Computed values

Task: estimate the r²SCAN+SOC result for TiCu3 [Pm-3m] (constrained to the TiPd3 lattice).
Answer: density of states within about 0.2 eV of the Fermi level 1.210 states/eV per atom, largest spin moment on one atom 1.068 μB and largest orbital moment on one atom, in size 0.009 μB

Q: What does r²SCAN+SOC give for Au6In2Bi [C2/m]?
A: The density of states within about 0.2 eV of the Fermi level is 0.322 states/eV per atom.

Task: estimate the HSE12s result for Pd5SnAs2 [Immm] (constrained to the Ni5SnAs2 lattice).
Answer: density of states within about 0.2 eV of the Fermi level 0.310 states/eV per atom

Task: estimate the DFT (PBEsol) result for Ni3P2 [P-4m2] (uniaxial strain ∥ [100]: +3%).
Answer: density of states within about 0.2 eV of the Fermi level 0.722 states/eV per atom, energy relative to the unstrained cell 1.975 meV/atom and uniaxial stress, positive in tension 1.460 GPa

Task: estimate the hybrid DFT (HSE06) result for Sb [Im-3m] (at 2 gigapascals).
Answer: density of states within about 0.2 eV of the Fermi level 0.512 states/eV per atom and mean Fermi velocity 17.03 10⁵ m/s

Q: What does HISS give for Nb2Mo5 [C2/m] (+3% biaxial strain parallel to (001))?
A: The density of states within about 0.2 eV of the Fermi level is 0.418 states/eV per atom, the energy relative to the unstrained cell is 40.31 meV/atom and the mean in-plane stress, positive in tension is 12.66 GPa.

Task: estimate the r²SCAN-L result for Cr3B4 [Immm].
Answer: density of states within about 0.2 eV of the Fermi level 0.657 states/eV per atom

Task: estimate the DFT (r2SCAN) result for Ni2Co3Ga [Cmmm].
Answer: density of states within about 0.2 eV of the Fermi level 0.678 states/eV per atom, spin polarisation near the Fermi level -58.78 % and largest spin moment on one atom 1.887 μB

Task: estimate the vdW-DF2 result for Cr3Au5 [Cmmm] (+3% biaxial strain parallel to (001)) (remark: not the ground state).
Answer: density of states within about 0.2 eV of the Fermi level 0.869 states/eV per atom, spin polarisation near the Fermi level 38.32 % and largest spin moment on one atom 3.613 μB

Task: estimate the DFT (r2SCAN) result for CsTlTaCl6 [P3m1] (+1.5% biaxial strain parallel to (0001)).
Answer: density of states within about 0.2 eV of the Fermi level 1.146 states/eV per atom, energy relative to the unstrained cell 1.307 meV/atom and mean in-plane stress, positive in tension 0.566 GPa

Q: What does r²SCAN+SOC give for ordered ScAs0.5Sb0.5 [P6_3/mmc]?
A: The density of states within about 0.2 eV of the Fermi level is 0.187 states/eV per atom.

Task: estimate the DFT (PBEsol) result for BeCu4S5 [R3m] ((11-20) plane strained biaxially by +1%, remaining dimensions unchanged).
Answer: density of states within about 0.2 eV of the Fermi level 0.641 states/eV per atom, energy relative to the unstrained cell 1.959 meV/atom and mean in-plane stress, positive in tension 2.095 GPa

Q: What does DFT (LDA) give for ScMn2 [Fd-3m] (constrained to the ScOs2 lattice)?
A: The density of states within about 0.2 eV of the Fermi level is 1.594 states/eV per atom, the spin polarisation near the Fermi level is 28.93 % and the largest spin moment on one atom is 0.278 μB.

Task: estimate the MGGAC result for Fe2Pt [C2/m].
Answer: density of states within about 0.2 eV of the Fermi level 0.641 states/eV per atom, spin polarisation near the Fermi level -58.73 % and largest spin moment on one atom 3.109 μB

Task: estimate the SOGGA11 result for YScTi4Co2 [Pm] (remark: doubtful: the average over energy may be far from the value at the Fermi level itself, and can even change the other way).
Answer: density of states within about 0.2 eV of the Fermi level 1.307 states/eV per atom

Q: What does DFT (LDA) give for Au7Pt2 [P-31m]?
A: The density of states within about 0.2 eV of the Fermi level is 0.428 states/eV per atom.